DFT results

Within r²SCAN+U+rVV10, TiNb₂O₆ in P4₂/mnm, No. 136 is found to have a shear modulus G of 96 GPa and a Young's modulus of 255 GPa.

Ca₂Ni₇ in R3̄m, No. 166 was studied in r2SCAN, where its shear modulus G equals 59 GPa and its Young's modulus equals 152 GPa.

CoGa₂ in P4/mmm, No. 123 was studied in LDA, where its shear modulus G equals 66 GPa and its Young's modulus equals 172 GPa.

Within r2SCAN, Ti₄Mn₄Al in R3̄, No. 148 is found to have a shear modulus G of 51 GPa and a Young's modulus of 118 GPa.

MgB₂C₂ in Cmce, No. 64 was studied in r²SCAN+rVV10, where its shear modulus G equals 113 GPa and its Young's modulus equals 276 GPa.

Ti2B2C in P63/mmc was studied in r2SCAN, where its shear modulus G equals 233.8 GPa and its Young's modulus equals 537 GPa.

Within r2SCAN, Co₄Ni₇PtH in P4/mmm, No. 123 is found to have a shear modulus G of 100 GPa and a Young's modulus of 261 GPa.

CoTiO3 in R-3 was studied in r²SCAN+U, where its shear modulus G equals 77 GPa and its Young's modulus equals 204 GPa.

Within r2SCAN, Zr₅CSb₃ in P6₃/mcm, No. 193 is found to have a shear modulus G of 67 GPa and a Young's modulus of 171 GPa.

Zn₂PN₃ in Cc, No. 9 was studied in r2SCAN, where its shear modulus G equals 104 GPa and its Young's modulus equals 264 GPa.

Ti₃NbCo₈Al₄ in Pm3̄m, No. 221 was studied in PBEsol, where its shear modulus G equals 104 GPa and its Young's modulus equals 267 GPa.

Within r²SCAN+rVV10, ordered In₀.₅Ga₀.₅As in I4̄2d, No. 122 is found to have a shear modulus G of 37 GPa and a Young's modulus of 93 GPa.